First-principles data

r2SCAN+U predicts that VAsO$_2$Cl (space group P2$_1$/m) has a vanadium electric field gradient (V$_{zz}$) of -1.66 ×10²¹ V/m², a (V$_{xx}$ − V$_{yy}$)/V$_{zz}$ at the V site of 0.95, an absolute value of eQV_zz/h at the vanadium nucleus of 2.08 MHz, a highest pure quadrupole resonance frequency of vanadium of 0.403 MHz, an arsenic electric field gradient (V$_{zz}$) of -24.4 ×10²¹ V/m² and a (V$_{xx}$ − V$_{yy}$)/V$_{zz}$ at the As site of 0.41.

r2SCAN gives Au$_6$InGa$_2$ (space group C2/c) an indium electric field gradient (V$_{zz}$) of 13.8 ×10²¹ V/m², a (V$_{xx}$ − V$_{yy}$)/V$_{zz}$ at the In site of 0.80, an absolute value of eQV_zz/h at the indium nucleus of 257 MHz, a highest pure quadrupole resonance frequency of indium of 40.5 MHz, a gallium electric field gradient (V$_{zz}$) of 6.77 ×10²¹ V/m² and a (V$_{xx}$ − V$_{yy}$)/V$_{zz}$ at the Ga site of 0.67.

r2SCAN+rVV10 predicts that La3CoBi (space group Cmmm) has a cobalt electric field gradient (V$_{zz}$) of 8.06 ×10²¹ V/m², a (V$_{xx}$ − V$_{yy}$)/V$_{zz}$ at the Co site of 0.29, an absolute value of eQV_zz/h at the cobalt nucleus of 81.8 MHz, a highest pure quadrupole resonance frequency of cobalt of 17.4 MHz, a bismuth electric field gradient (V$_{zz}$) of 10.3 ×10²¹ V/m² and a (V$_{xx}$ − V$_{yy}$)/V$_{zz}$ at the Bi site of 0.52.

r2SCAN predicts that ScGa2AlO6 (space group C2/c) has a scandium electric field gradient (V$_{zz}$) of 3.65 ×10²¹ V/m², a (V$_{xx}$ − V$_{yy}$)/V$_{zz}$ at the Sc site of 0.49, an absolute value of eQV_zz/h at the scandium nucleus of 19.4 MHz, a highest pure quadrupole resonance frequency of scandium of 4.06 MHz, a gallium electric field gradient (V$_{zz}$) of -4.18 ×10²¹ V/m² and a (V$_{xx}$ − V$_{yy}$)/V$_{zz}$ at the Ga site of 0.34.

r2SCAN+U gives NaLi$_2$NpO$_4$ (space group I$\bar{4}$m2) a sodium electric field gradient (V$_{zz}$) of 0.23 ×10²¹ V/m², a (V$_{xx}$ − V$_{yy}$)/V$_{zz}$ at the Na site of 0.09, an absolute value of eQV_zz/h at the sodium nucleus of 0.570 MHz and a highest pure quadrupole resonance frequency of sodium of 0.285 MHz.

r2SCAN predicts that Ba$_2$SrMoO$_6$ (space group I4/m) has a barium electric field gradient (V$_{zz}$) of -11.2 ×10²¹ V/m², a (V$_{xx}$ − V$_{yy}$)/V$_{zz}$ at the Ba site of 0.00, an absolute value of eQV_zz/h at the barium nucleus of 64.1 MHz, a highest pure quadrupole resonance frequency of barium of 32.1 MHz, a strontium electric field gradient (V$_{zz}$) of -0.37 ×10²¹ V/m² and a (V$_{xx}$ − V$_{yy}$)/V$_{zz}$ at the Sr site of 0.00.

r2SCAN+rVV10 gives BaAg$_2$Bi$_2$ (space group I4/mmm) a bismuth electric field gradient (V$_{zz}$) of 55.5 ×10²¹ V/m², a (V$_{xx}$ − V$_{yy}$)/V$_{zz}$ at the Bi site of 0.00, an absolute value of eQV_zz/h at the bismuth nucleus of 566 MHz and a highest pure quadrupole resonance frequency of bismuth of 94.3 MHz.

r2SCAN gives PtSn4 (space group Ccce) a tin electric field gradient (V$_{zz}$) of 2.82 ×10²¹ V/m² and a (V$_{xx}$ − V$_{yy}$)/V$_{zz}$ at the Sn site of 0.71.

r2SCAN predicts that LaMg$_3$Ni (space group P2$_1$/m) has a lanthanum electric field gradient (V$_{zz}$) of 4.26 ×10²¹ V/m², a (V$_{xx}$ − V$_{yy}$)/V$_{zz}$ at the La site of 0.64, an absolute value of eQV_zz/h at the lanthanum nucleus of 21.2 MHz, a highest pure quadrupole resonance frequency of lanthanum of 4.35 MHz, a nickel electric field gradient (V$_{zz}$) of 6.74 ×10²¹ V/m² and a (V$_{xx}$ − V$_{yy}$)/V$_{zz}$ at the Ni site of 0.37.

r2SCAN+rVV10 gives Bi$_2$Se$_3$ (space group P$\bar{3}$m1) a bismuth electric field gradient (V$_{zz}$) of 0.78 ×10²¹ V/m², a (V$_{xx}$ − V$_{yy}$)/V$_{zz}$ at the Bi site of 0.00, an absolute value of eQV_zz/h at the bismuth nucleus of 7.97 MHz and a highest pure quadrupole resonance frequency of bismuth of 1.33 MHz.

r2SCAN predicts that Lu$_6$RuO$_{12}$ (space group R$\bar{3}$) has a lutetium electric field gradient (V$_{zz}$) of -25.7 ×10²¹ V/m², a (V$_{xx}$ − V$_{yy}$)/V$_{zz}$ at the Lu site of 0.37, an absolute value of eQV_zz/h at the lutetium nucleus of 2171 MHz, a highest pure quadrupole resonance frequency of lutetium of 459 MHz, a ruthenium electric field gradient (V$_{zz}$) of 1.56 ×10²¹ V/m² and a (V$_{xx}$ − V$_{yy}$)/V$_{zz}$ at the Ru site of 0.00.

r2SCAN gives Pd$_6$GaSn$_2$ (space group P$\bar{6}$2m) a gallium electric field gradient (V$_{zz}$) of -0.10 ×10²¹ V/m², a (V$_{xx}$ − V$_{yy}$)/V$_{zz}$ at the Ga site of 0.00, an absolute value of eQV_zz/h at the gallium nucleus of 0.398 MHz, a highest pure quadrupole resonance frequency of gallium of 0.199 MHz, a tin electric field gradient (V$_{zz}$) of 13.3 ×10²¹ V/m² and a (V$_{xx}$ − V$_{yy}$)/V$_{zz}$ at the Sn site of 0.00.